Computed values

Al,P-codoped polar orthorhombic HfO₂ (Pca2₁) with 3.12% Al and 3.12% P on the cation sites, zero stress, single Hf₃₀AlPO₆₄ SQS, single domain, axis 1 ∥ long axis, axis 3 ∥ P (fluorite reference); r2SCAN+rVV10 (remark: not checked against measurements; a more distorted form of the stress-free polar phase is lower); elastic tensor component C44: 85 GPa; elastic tensor component C55: 78 GPa; elastic tensor component C66: 117 GPa
monoclinic HfO2 (P21/c), Ti on Hf's site next to interstitial N, net spin 0 μB at charge +1 and 1 μB at charge 0, in a metastable form at charge 0; HISS (remark: one charge is never the lowest (negative U); this method missed its lab check); (1+/0) CTL above the VBM: 3.77 eV; (1+/0) CTL below the CBM: 2.81 eV